Within r2SCAN, manganese distannide (I4/mcm) is found to have a volumetric mass density of 7.68 g/cm³, an energy above the convex hull of competing phases of 49 meV per atom, an energy of cohesion of 3.23 eV/atom and a density of states at the Fermi level of 0.36 per eV per atom. Within r2SCAN, tungsten trioxide (P21/c) is found to have a volumetric mass density of 7.25 g/cm³, an energy above the convex hull of competing phases of -60 meV per atom and an energy of cohesion of 6.42 eV/atom. Experiment gives WO3 (triclinic, P-1) a density of 7.16 g/cm³ and a cohesive energy of 6.3084 eV per atom (0 K). Within r2SCAN+rVV10, GaSr3Ge3 (C2/m) is found to have a volumetric mass density of 4.94 g/cm³, an energy above the convex hull of competing phases of 50 meV per atom, an energy of cohesion of 3.66 eV/atom and a density of states at the Fermi level of 0.24 per eV per atom. Within HSE06, V8Ca7KO16 (C2) is found to have a volumetric mass density of 4.39 g/cm³ and an energy above the convex hull of competing phases of 47 meV per atom. Within r2SCAN, MnDyGe (Pnma) is found to have a volumetric mass density of 8.14 g/cm³, an energy above the convex hull of competing phases of -13 meV per atom and a density of states at the Fermi level of 0.84 per eV per atom. Within r2SCAN+rVV10, SnPb3 (P-4m2) is found to have a volumetric mass density of 7.78 g/cm³, an energy above the convex hull of competing phases of 207 meV per atom, an energy of cohesion of 2.99 eV/atom and a density of states at the Fermi level of 0.19 per eV per atom. Within r2SCAN+rVV10, PdCuCsS5 (P21/m) is found to have a volumetric mass density of 4.22 g/cm³, an energy above the convex hull of competing phases of -7 meV per atom and an energy of cohesion of 3.65 eV/atom. Within r2SCAN, PtCaSi (P21/c) is found to have a volumetric mass density of 7.33 g/cm³, an energy above the convex hull of competing phases of 23 meV per atom, an energy of cohesion of 5.19 eV/atom and a density of states at the Fermi level of 0.21 per eV per atom. boron subarsenide (R-3m) was studied in r2SCAN, where its volumetric mass density equals 3.60 g/cm³, its energy above the convex hull of competing phases equals -180 meV per atom and its energy of cohesion equals 5.93 eV/atom. Experimentally, B6As (R-3m) has a density of 3.583 g/cm³ (boron carbide type, rhombohedral, 300 K, X-ray). Within r2SCAN+rVV10, Nb3Te2 (I4/mmm) is found to have a volumetric mass density of 7.86 g/cm³, an energy of cohesion of 5.48 eV/atom and a density of states at the Fermi level of 0.509 per eV per atom. Within r2SCAN+rVV10, Zr6C2N (P42/mnm) is found to have a volumetric mass density of 6.46 g/cm³, an energy above the convex hull of competing phases of 54 meV per atom, an energy of cohesion of 7.18 eV/atom and a density of states at the Fermi level of 0.65 per eV per atom. GaZnGeAs3 (Cm) was studied in r2SCAN+rVV10, where its volumetric mass density equals 5.35 g/cm³, its energy above the convex hull of competing phases equals 13 meV per atom and its energy of cohesion equals 3.27 eV/atom. Within r2SCAN+rVV10, AlGa3Zr3 (C2/m) is found to have a volumetric mass density of 6.57 g/cm³, an energy above the convex hull of competing phases of 17 meV per atom, an energy of cohesion of 5.09 eV/atom and a density of states at the Fermi level of 0.44 per eV per atom. Cu2BaS2 (I4/mmm) was studied in r2SCAN+rVV10, where its volumetric mass density equals 5.81 g/cm³, its energy above the convex hull of competing phases equals 8 meV per atom and its energy of cohesion equals 4.46 eV/atom. orthorhombic NbCaO3 was studied in r2SCAN, where its volumetric mass density equals 4.92 g/cm³, its energy above the convex hull of competing phases equals 62 meV per atom, its energy of cohesion equals 6.47 eV/atom and its density of states at the Fermi level equals 0.33 per eV per atom. SbTe2 (P-3m1) was studied in vdW-DF-cx, where its volumetric mass density equals 6.72 g/cm³, its energy above the convex hull of competing phases equals 53 meV per atom and its density of states at the Fermi level equals 0.65 per eV per atom. NaSn2Te3 (C2/m) was studied in r2SCAN+rVV10, where its volumetric mass density equals 5.84 g/cm³, its energy above the convex hull of competing phases equals 10 meV per atom, its energy of cohesion equals 3.08 eV/atom and its density of states at the Fermi level equals 0.44 per eV per atom. CuZr2Sb3 (P-4m2) was studied in r2SCAN, where its volumetric mass density equals 7.63 g/cm³, its energy above the convex hull of competing phases equals 65 meV per atom, its energy of cohesion equals 4.35 eV/atom and its density of states at the Fermi level equals 0.45 per eV per atom. Within r2SCAN, rhombohedral LaOF (R-3m) is found to have a volumetric mass density of 6.04 g/cm³, an energy above the convex hull of competing phases of -58 meV per atom and an energy of cohesion of 6.71 eV/atom. Measurements on LaOF (CaF2 type, Fm-3m) find a density of 6 g/cm³ (X-ray density from lattice constants, X-ray diffraction). anatase-type zirconia was studied in r2SCAN, where its volumetric mass density equals 4.75 g/cm³, its energy above the convex hull of competing phases equals 48 meV per atom and its energy of cohesion equals 7.48 eV/atom. Measurements on ZrO2 (phase not stated) find a density of 6.1 g/cm³ (ceramic, approximate value) and a cohesive energy of 7.6 eV per atom. Within r2SCAN+rVV10, neodymium orthoborate (P-1) is found to have a volumetric mass density of 5.67 g/cm³ and an energy above the convex hull of competing phases of 9 meV per atom. Within r2SCAN+rVV10, Bi4O9B2 (P21/c) is found to have a volumetric mass density of 8.27 g/cm³, an energy above the convex hull of competing phases of -13 meV per atom and an energy of cohesion of 5.05 eV/atom. Within r2SCAN+rVV10, Sc4AsS3 (I4/mmm) is found to have a volumetric mass density of 3.99 g/cm³, an energy above the convex hull of competing phases of 8 meV per atom, an energy of cohesion of 5.66 eV/atom and a density of states at the Fermi level of 0.44 per eV per atom. Ti4ZnN3 (P63/mmc) was studied in r2SCAN, where its volumetric mass density equals 5.53 g/cm³, its energy above the convex hull of competing phases equals 26 meV per atom, its energy of cohesion equals 5.87 eV/atom and its density of states at the Fermi level equals 0.53 per eV per atom.